First-principles data

According to r²SCAN, Ti2MoCr [F-43m] has a formation energy from the elements of 0.12 eV atom⁻¹.